{"formula": "reaction Mo((CH3)3CN)2(N(CH3)2)2* → Mo((CH3)3CN)2(N(CH3)2)* + N(CH3)2* on Mo(321) precovered with 1.8 (CH3)3CN per nm²", "case": "in-plane cell area 1.67 nm²", "xc": "harmonic transition-state theory on r2SCAN+rVV10//rev-vdW-DF2", "remark": "the same calculation in rev-vdW-DF2 missed its lab check on clean surfaces' barriers; it may split as it lands; may be too fast, as any rise to the separated fragments isn't counted", "log10 of the forward rate constant in s⁻¹ (200 °C)": 11.1, "log10 of the forward rate constant in s⁻¹ (300 °C)": 11.2, "log10 of the forward rate constant in s⁻¹ (400 °C)": 11.3}
{"formula": "cyclo[CCCH2CH2CH(O)CCH2CH]* → cyclo[CCCH2CH2CH(O)CCHCH]* + H* on Ir(100)", "xc": "harmonic transition-state theory on r2SCAN+rVV10//rev-vdW-DF2", "remark": "the same calculation in rev-vdW-DF2 missed its lab check on barriers", "log10 of the forward rate constant in s⁻¹ (200 °C)": 8.5, "log10 of the forward rate constant in s⁻¹ (300 °C)": 9.4, "log10 of the forward rate constant in s⁻¹ (400 °C)": 10.1, "log10 of the backward rate constant in s⁻¹ (300 °C, per site at unit coverages)": 5.7}
{"formula": "H elimination from adsorbed Rh(hfac)(CO)2, Rh(hfac)(CO)2* → Rh(CF3C(O)CC(CF3)O)(CO)2* + H*, on Rh(111) at an O precoverage of 7.6 nm⁻²", "case": "1.57 nm² cell, hfac: hexafluoroacetylacetonate", "xc": "harmonic transition-state theory on rev-vdW-DF2", "remark": "this method missed its lab check on clean surfaces' barriers; the layer rearranges into a higher form than its reference, and a lower one may exist; the layer has a lower arrangement that the search missed; the barrier may be too high, as the path starts above the reactants' lowest state; the surface itself rearranges; the search may have missed a lower arrangement of the layer; may be too fast, as any rise to the separated fragments isn't counted", "log10 of the forward rate constant in s⁻¹ (200 °C)": -12.8, "log10 of the forward rate constant in s⁻¹ (300 °C)": -8.4, "log10 of the forward rate constant in s⁻¹ (400 °C)": -5.3}
{"formula": "reaction CH3OH* → CH3* + OH* on Ru(0001) precovered with 3.1 Me-amd per nm²", "case": "1.59 nm² cell, Me-amd: N,N'-dimethylacetamidinate", "xc": "harmonic transition-state theory on optB88-vdW//rev-vdW-DF2", "remark": "the same calculation in rev-vdW-DF2 missed its lab check on clean surfaces' barriers; the barrier may be too low, as DFT didn't follow the whole path", "log10 of the forward rate constant in s⁻¹ (200 °C)": -2.3, "log10 of the forward rate constant in s⁻¹ (300 °C)": 0.2, "log10 of the forward rate constant in s⁻¹ (400 °C)": 2.0, "log10 of the backward rate constant in s⁻¹ (300 °C, per site at unit coverages)": -3.4, "log10 of the reaction probability per collision from the gas (300 °C, if the layer doesn't block it)": -12.0}